Simulation summary

Formula  System  Method  Remark  XPS chemical shift ΔE_b of the Zn 2p level relative to its mean in the defect-free film [eV]
InGaZnO4 in a low-density amorphous state at 5.53 g/cm³  Zn atom (with a share of the trapped electrons; neighbours O at 1.97 and 2.07 Å; H at 1.93 Å; nearest metal In at 2.64 Å; 1.93 Å from the defect) at an O vacancy holding one H (charge -1; as H on metal; the missing O was bonded to 1 Ga and 2 Zn; nearest metals Ga at 1.8 Å, Zn at 2.1 Å, Zn at 2.6 Å, In at 2.9 Å and Ga at 3.1 Å)  HSE06 ΔSCF on r²SCAN geometries  not checked against measurements; a learned potential made the glass; the structure isn't a minimum in HSE06; it may ionize in a larger cell; metals trap two of the electrons, and in HSE06 such forms are almost never as stable as charge +1; includes a lasting rearrangement of the glass; without the cell's charged background, about 0.2 eV higher per unit of positive charge  0.11